DFT results

At the r2SCANh level, the yttrium platinum antimonide YPtSb (F-43m) shows a net magnetic moment μ of 0.0 Bohr magnetons per atom.
At the DFT (r2SCAN) level, the barium molybdenum oxide Ba2MoO4 (I4/mmm) shows a net magnetic moment μ of 0.0 Bohr magnetons per atom.
According to hybrid DFT (HSE06), the magnesium zinc oxide Mg4ZnO5 (I4/m) has a net magnetic moment μ of 0.0 Bohr magnetons per atom.
At the HSE06+D3 level, the calcium iodide CaI2 (P-3m1) shows a net magnetic moment μ of 0.0 Bohr magnetons per atom.
According to r2SCAN+rVV10, the magnesium scandium telluride MgSc2Te4 (C2/m) has a net magnetic moment μ of 0.0 Bohr magnetons per atom.
According to DFT (r2SCAN), intermetallic Ca4GaSn3 (Pmm2) has a net magnetic moment μ of 0.0 Bohr magnetons per atom.
According to DFT (r2SCAN), Ag2GeTeO6 (R3) has a net magnetic moment μ of 0.0 Bohr magnetons per atom.
At the r2SCAN+U+rVV10 level, Ca2(O2)3 (C2/m) shows a net magnetic moment μ of 0.0 Bohr magnetons per atom.